rock-salt AgCl, sheared by +2.25% between the [110] and [001] axes / GGA-PBE / average nearest-neighbor distance ⟨dNN⟩: 2.805 Å / shortest Cl–neighbor distance in the first coordination shell: 2.805 Å / longest center-to-vertex distance in the Cl coordination polyhedron: 2.805 Å
Ni2PtPd (C2/m) / GGA-PBEsol / a-axis length: 8.489 Å / cell length b: 2.666 Å / c lattice constant: 4.618 Å / D_calc: 13.54 g/cm³ / average nearest-neighbor distance ⟨dNN⟩: 2.583 Å / conventional unit-cell parameter β: 100.4 deg